When a surface Al atom (bonded to 3 O and F, and to Cl of the adsorbate; 1.4 Å below the adsorbate-free surface's top heavy atom) beside intact adsorbed BCl3 on amorphous Al2O3 surface at a coverage of 7.2 F atoms per nm² (coverage 0.90 per nm²) is calculated with PBEsol ΔSCF on r2SCAN+rVV10 geometries (remark: its lab check passed, but had no case like this; one small patch, and a learned potential made the glass; the surface is metastable, as it has a lower form; partly dissociated, with a bond stretched by over 18%; its calibration, in a metal, may not carry over; at best metastable, as a reacted form is lower; a bond of the surface opens), the core-level Al 2p3/2 binding energy (from the vacuum level of the adsorbate-free surface, calibrated to one measured line) is 81.32 eV.